[LDA] monoclinic GeS₂Se₂Sn (C2/m), isolated sheet, 1 monolayer: EA = 5.68 eV
[PBE] cubic F₆KRbZn₂ (Fm-3m): isotropic aggregate V_S = 2.812 km s⁻¹, θ_D^el = 383.8 K
[PET-MAD-S 1.6 (machine-learned potential)] rhombohedral AlInSb₂ (R3m), Si_Al, biaxially strained by +0.75% in the (0001) plane ({111} in cubic notation), substituted fraction 1/7: substitutional energy = 1.22 eV
[LDA] monoclinic N₆Sc₅Y (P2/m), In_Sc (site 1 of 3), sublattice concentration 1/10 (remark: doubtful: it includes the strain energy of another functional's geometry): substitutional energy = 5.08 eV
[HSE06@PBE] t-HfO₂, (100)-oriented surface, 19.7 Å slab: ionisation energy = 6.98 eV
[LDA] hexagonal C₂SiSn (P6₃mc), neutral V_Si, 32-atom supercell, referenced to the pure elements (remark: doubtful: it includes the strain energy of another functional's geometry): formation energy E_f = 6.06 eV
[BLYP] trigonal C₂GeSi (P3m1), neutral C_Si (site 2 of 2), periodic cell with 32 atoms: calculated maximum gap around the Fermi energy = 1.360 eV, calculated energy separation between the highest filled and lowest empty states = 1.360 eV
[MACE-MPA-0 (machine-learned potential)] BCT-OZn, (110)-oriented surface, 13.7 Å slab: γ_surf = 0.88 J/m^2
[HSEsol] rutile TiO2 (P42/mnm): calculated maximum gap around the Fermi energy = 3.277 eV, calculated energy separation between the highest filled and lowest empty states = 3.277 eV [expt.: band gap = 3.0 eV (rutile, direct)]
[PBE] LiCuCl2 (P3m1): a = 3.877 Å, cell length c = 6.271 Å, mass per unit volume = 2.876 g/cm3, mean nearest-neighbour (NN) spacing = 2.356 Å, smallest interatomic separation = 2.349 Å
[LDA] orthorhombic AgAu₅Li₂ (C222): E_form = -0.35 eV per atom
[PBEsol+U] GaFeO3 (R32), Cd substituting for Ga, 1 in 8 (remark: not the ground state): M_tot per cell = 39 μB, maximum site-projected spin moment = 4.223 μB